[PET-OMat-S (machine-learned potential)] C5 Ge1 Si4 Sn2 (space group P3m1), ε_biax = +3% in the (0001) plane: cell volume per atom = 14.6 Å3/atom
[WC] Ge1 Ni1 Pd1 Si1 (space group Pm), at p = 3 GPa: cell volume per atom = 13.8 Å3/atom